Simulation summary

When InGaAl3N5 in R3m is calculated with r2SCAN meta-GGA, the E_form is -1.03 eV atom⁻¹. When CuYTe2 in P3m1 is calculated with r2SCAN meta-GGA, the E_form is -1.07 eV atom⁻¹. When ordered NaAl0.5Ga0.5Se2 in I-4 is calculated with DFT-LDA (remark: doubtful: it includes the strain energy of another functional's geometry), the E_form is -0.91 eV atom⁻¹. We ran PET-OMat-S (machine-learned potential) on ordered CdSe0.25Te0.75 in Pm and found that its E_form is -0.49 eV atom⁻¹. We ran r²SCAN+D3(BJ)-ATM on ordered Hf0.8Ti0.2S1.2Se0.8 in P3m1 and found that its E_form is -1.69 eV atom⁻¹. When TlHgInCl6 in P312 is calculated with r2SCAN meta-GGA, the E_form is -1.15 eV atom⁻¹. We ran rev-vdW-DF2 on AuHgPd4Zr2 in Cmmm and found that its E_form is -0.65 eV atom⁻¹. We ran r2SCAN meta-GGA on NiAg2W in Pmmm and found that its E_form is 0.67 eV atom⁻¹. When Y6NbO12 in R-3 is calculated with r2SCAN meta-GGA, the E_form is -3.62 eV atom⁻¹. When AlInSe3 in Cc is calculated with MS2 (remark: doubtful: it includes the strain energy of another functional's geometry), the E_form is -0.74 eV atom⁻¹. We ran DFT-LDA on In2AgLiSe2S2 in C2 (remark: doubtful: it includes the strain energy of another functional's geometry) and found that its E_form is -0.66 eV atom⁻¹. When FrK2I2Cl in Cm is calculated with GGA-PBEsol, the E_form is -1.71 eV atom⁻¹. We ran rSCAN on PdZrBa2O6 in Fm-3m and found that its E_form is -2.67 eV atom⁻¹. When HfAgBaNaSe4 in I-4 is calculated with HSE06 hybrid DFT, the E_form is -1.37 eV atom⁻¹. We ran GGA-PBEsol on AlCu4 in Cmmm and found that its E_form is 0.13 eV atom⁻¹. We ran rSCAN on Pb2SbAsO4I2 in Amm2 and found that its E_form is -1.24 eV atom⁻¹. When Fe2MgO3 in Immm is calculated with r²SCAN+rVV10 (remark: doubtful: the run may have ended in a false, metastable or unconverged electronic or spin state), the E_form is -1.84 eV atom⁻¹. When MoTiS2Te2 in P3m1 is calculated with r²SCAN+D3(BJ)-ATM, the E_form is -0.84 eV atom⁻¹. We ran PET-OMat-S (machine-learned potential) on Ga2Al5As5P2 in R3m and found that its E_form is -0.46 eV atom⁻¹. We ran PET-OMat-S (machine-learned potential) on Mo2RuNi in P4/mmm and found that its E_form is -0.01 eV atom⁻¹. We ran r2SCAN meta-GGA on ordered In0.5Ga0.5F3 in R-3 and found that its E_form is -2.86 eV atom⁻¹. When Zr2Sb2S in I4/mmm is calculated with r2SCAN meta-GGA, the E_form is -0.65 eV atom⁻¹. We ran GGA-PBEsol on Rb2MgCdF6 in Fm-3m and found that its E_form is -2.86 eV atom⁻¹. When Zn2AgCu2Ca in P-3m1 is calculated with GGA-PBEsol, the E_form is -0.12 eV atom⁻¹. When MgLuAlO4 in Imma is calculated with GGA-PBEsol, the E_form is -3.05 eV atom⁻¹. We ran r²SCAN+D3(BJ) on LiScCl4 in P2/m and found that its E_form is -2.36 eV atom⁻¹. We ran PBEsol+D3 on BiIn4Cu2SbTe4 in C222 (remark: doubtful: it includes the strain energy of another functional's geometry) and found that its E_form is -0.12 eV atom⁻¹. We ran MACE-MPA-0 (machine-learned potential) on CsSnSbBr6 in P312 and found that its E_form is -1.14 eV atom⁻¹. We ran r²SCAN-L on ordered CdSe0.8Te0.2 in R3m and found that its E_form is -0.67 eV atom⁻¹. We ran BEEF-vdW on Pb3CaTe4 in Cmmm and found that its E_form is -0.73 eV atom⁻¹. We ran r2SCAN meta-GGA on ordered Cs0.75K0.25H in Pm-3m and found that its E_form is -0.24 eV atom⁻¹. When Li2KBN2 in I4/mmm is calculated with PET-OMAD-S+D3(BJ) (machine-learned potential), the E_form is -0.89 eV atom⁻¹.